DFT results

At the DFT-r2SCAN level, N on O's site in amorphous InGaZnO4 (at an O site originally bonded to Ga at 1.83 Å, In at 2.11 Å, In at 2.18 Å, In at 2.27 Å) (remark: a learned potential made the glass; not checked against measurements, and a related check on crystals missed; the RPA puts such levels lower in energy; one site in one model) shows a (1+/1−) transition level below the conduction band of 0.72 eV.